formula  space group  method  density ρ [g/cm³]  energy above the convex hull of competing phases [meV atom⁻¹]  cohesive energy per atom [eV atom⁻¹]  N(EF) [per eV per atom]
PdBe4Zn  F-43m  DFT-r2SCAN  5.93  -12  3.78  0.15